wurtzite AlN with Sr on 4.17% of the cation sites and Zr on 4.17% of the cation sites, stress-free, one quasi-random Al44Sr2Zr2N48 cell, uniform polarization reversal through the layered hexagonal structure
functional: DFT (r2SCAN)
remark: not checked against measurements
ferroelectric switching energy barrier: 248.4 meV per formula unit
ΔE(reversed − initial), same dopant site occupancy: 12.5 meV per formula unit
spontaneous polarization P_s (half the switched charge along c): 127.8 μC/cm²

Ga3AlP4 [P-43m], Ir on Ga's site, an ordered alloy
functional: DFT (r2SCAN)
remark: this charge state isn't settled
d_min(Ir–P), q = 0: 2.29 angstrom
iridium displacement from the lattice site in the 0 charge state: 0.21 angstrom
d_min(Ir–P), q = -1: 2.32 angstrom
iridium displacement from the lattice site in the -1 charge state: 0.01 angstrom
d_min(Ir–P), q = -2: 2.30 angstrom
iridium displacement from the lattice site in the -2 charge state: 0.17 angstrom

hydroxyl-covered wurtzite-type ZnO(0001) bearing 5.6 bridge-bonded OH groups per square nanometer, C atom (in C6H15InN; bonded to 2 H and 2 C) of the adsorbed product of the step O-H* + InMe2(dmp) → O-InMe(dmp)* + CH4 (dmp = 3-dimethylaminopropyl), coverage 0.92 per nm²
functional: HSE06 ΔSCF on r2SCAN+rVV10 geometries
remark: not checked against measurements; the slab has an unscreened polarization field; the product may have lower forms
core-level C 1s binding-energy shift (relative to C bonded to 2 H and 2 C in gaseous InMe2(dmp)): -1.99 eV

a free-standing (100) film of 6 cation layers cut from polar orthorhombic (Pca21) Hf0.5Zr0.5O2, polar axis c, Hf and Zr in alternate planes, with 2 H2O taken up on each face per 26 Å² cell
functional: r2SCAN+rVV10
remark: not checked against measurements
mean M–(μ_1-H2O) distance on the P− side: 2.34 angstrom
mean atoms-in-molecules (AIM) charge of H2O linked to 1 cation on the negatively poled face: 0.01 e

amorphous gallium zinc oxide with an atomic Ga:Zn ratio of 1:2, Zn atom (bonded to 4 O; 2.26 Å from the defect) at an O vacancy (charge +2; the missing O was bonded to 1 Ga and 3 Zn; nearest metals Ga at 1.8 Å, Zn at 2.2 Å, Zn at 2.3 Å, Zn at 2.3 Å and Zn at 3.1 Å)
functional: DFT (r2SCAN)
remark: not checked against measurements; a learned potential made the glass; without the cell's charged background, about 0.2 eV higher per unit of positive charge; with the core hole its sign may differ
initial-state ΔBE(Zn 1s) vs. the Zn mean in the defect-free film: 0.44 eV
initial-state Zn 1s core-level shift (CLS) from the same atom's binding energy in the pristine structure: 0.87 eV

In-Ga-Zn oxide (amorphous, 4:1:1 metal atomic ratio), O atom (bonded to 3 In at 2.04 to 2.18 Å), defect-free, quenched sample 6
functional: DFT (r2SCAN)
remark: such values missed their lab check; a learned potential made the glass
¹⁷O quadrupole coupling constant (C_Q): 5.78 MHz
η (EFG): 0.27

MgAl2O4 spinel [Fd-3m], Sn on Al's site
functional: G0W0@r2SCAN + r2SCAN relaxation energies
remark: the host's gap may be too narrow; not converged with the cell's size; not checked against measurements
(−/+) defect level above the top of the valence band: 6.37 eV

H3O⁺-mediated Si–Ge bond hydrolysis in Si(GeH3)3–GeH3 (SiGe cluster model) in aqueous solution, 3 further explicit waters, etchant at 1 mol/L, direct path with no adduct
functional: PBE0-D3(BJ)/SMD//B3LYP-D4
remark: this method missed its lab check; probably too high, as the hydronium must stay beside the bond
complexation free energy at 25 °C (reactant complex minus separated reactants): 26.5 kJ mol⁻¹
relative Gibbs energy of the TS at 25 °C (Si-O formation, Si-Ge cleavage and 2 H transfers, separated reactants = 0): 193.8 kJ mol⁻¹
Gibbs free energy of the product complex relative to the separated reactants at 25 °C: 20.3 kJ mol⁻¹

the reaction HCOOH* → HCOO* + H* on Mo(321) precovered with 1.2 C6H6 per nm², 1.67 nm² cell
functional: r2SCAN+rVV10//rev-vdW-DF2
remark: not checked against measurements
energy change of the surface reaction, each species adsorbed on its own: -1.48 eV

reaction Al(C2H5)2(EtCp)* → Al(C2H5)(EtCp)* + C2H5* on Al-terminated NiAl(100)
functional: r2SCAN+rVV10//rev-vdW-DF2
remark: the same calculation in rev-vdW-DF2 missed its lab check
transition-state energy referenced to the vapor-phase reactant: -2.46 eV

amorphous In-Zn oxide (In:Zn = 1:5), Zn atom (bonded to 4 O; 3.72 Å from the defect) at interstitial H (charge -1; as a hydroxyl; nearest metals Zn at 2.3 Å, Zn at 2.3 Å, Zn at 2.5 Å, Zn at 2.5 Å and In at 2.6 Å)
functional: LAK on r2SCAN geometries
remark: such values missed their lab check; a learned potential made the glass; it may ionize in a larger cell; metals trap two of the electrons, and in HSE06 such forms are almost never as stable as charge +1
⁶⁷Zn C_Q: 22.5 MHz

the reaction Sc(cyclo[CCHCHCHCH])(Cp)* → Sc(Cp)* + cyclo[CCHCHCHCH]* on Sc/Si-terminated ScSi(010) (axes c < a < b)
functional: RPBE//rev-vdW-DF2
remark: this method puts whole depositions too far uphill
energy change of the surface reaction, each species adsorbed on its own: 1.25 eV